Simulation summary

| Compound | Symmetry | Case | Theory | Remark | Binding energy to the dislocation (positive = attractive) for a mid-gap Fermi level, charge state -1 at the core and +1 in the bulk [eV] | Defect–dislocation interaction energy at defect charge q = 0, with attraction counted as positive [eV] | Defect–dislocation interaction energy at defect charge q = -1, with attraction counted as positive [eV] |
|---|---|---|---|---|---|---|---|
| silicon | Fd-3m | Rh_Si at the 90° Shockley partial, Burgers vector 1/6⟨112⟩, line along ⟨110⟩, glide plane (111), core structure: glide set, with the double-period reconstruction, one defect per 15.4 Å of line | HSE06 on r2SCAN geometries | the same calculation in r2SCAN missed its lab check | 0.99 | 0.72 | 1.31 |